formula  space group  case  lab value  functional  remark  surface energy [J m-2]
tetragonal Mn3Al  I4/mmm  (112)-oriented surface  -  r2SCAN  -  1.68
β-Nb2N  -  (20-21)-oriented surface  -  r2SCAN  -  2.75
27R-SiC  R3m  (0001) surface  SiC (hexagonal, P63mc): mean surface energy = 3 J/m²  r2SCAN+rVV10  may be polar  4.52
CoGaGe  Pnma  (201) surface, no spin  -  r2SCAN  -  1.12
hexagonal ZrPdPb  P6_3/mmc  (0001)-oriented surface  -  r2SCAN  -  0.99
tetragonal Al2CTe  I-42d  (110)-oriented surface  -  r2SCAN  -  1.15
Ba2AgAu2  C2/m  (001) surface  -  r2SCAN  -  0.48
LiLa4NiO8  Cmmm  (110) surface  -  r2SCAN  -  1.04